Calculated properties

1. Sr₂CaHg₃ in P3̄m1, trigonal: MACE-MPA-0 (machine-learned potential) E_f -0.53 eV/atom
2. MoReS₃Se in Pm, monoclinic, sheet, 1L nanosheet: rVV10 E_f -0.49 eV/atom
3. HgMg₃Zn₂S₄Se₂ in Cm, monoclinic: DFT (PBE) E_f -0.96 eV/atom
4. Mg4SnSiO8 in F-43m: PBE+D3 E_f -2.56 eV/atom
5. sulvanite (Cu₃VS₄): DFT (PBE) E_f -0.61 eV/atom
6. hexagonal tantalum disilicide: DFT-LDA (remark: doubtful: it includes the strain energy of another functional's geometry) E_f -0.56 eV/atom [experiment: formation enthalpy -0.412 eV/atom (hexagonal, 298 K)]
7. ordered Na₀.₇₅Li₀.₂₅I in R3̄m, rhombohedral: WC (remark: doubtful: it includes the strain energy of another functional's geometry) E_f -1.49 eV/atom
8. ordered Mg₀.₅Zn₀.₅S₀.₅Se₀.₅ in P3m1, trigonal: PET-MAD-S 1.6 (machine-learned potential) E_f -1.20 eV/atom
9. Th₂Zn in I4/mcm, tetragonal: DFT (PBEsol) E_f -0.14 eV/atom
10. Sn3S2Se4 in C2/m, sheet, 1 layer: SevenNet-0+D3(BJ) (machine-learned potential) E_f -0.38 eV/atom
11. HfTi2Si3C6 in Cm: DFT (PBE) E_f -0.10 eV/atom
12. Ni₁₂Ge₂AlSi in I4/mmm, tetragonal: MACE-MPA-0 (machine-learned potential) E_f -0.36 eV/atom
13. tetragonal hafnium(IV) oxide: DFT (PBEsol) E_f -3.64 eV/atom [experiment: HfO2 (phase not stated): formation enthalpy -1140 kJ/mol (298 K)]
14. ordered Ga₀.₂₅Al₀.₇₅As in Pm, monoclinic: DFT (PBEsol) E_f -0.39 eV/atom
15. InGaSSe in P-6m2: rVV10 E_f -0.58 eV/atom
16. ScBi₂AlO₆ in R3, rhombohedral: DFT (PBE) E_f -2.23 eV/atom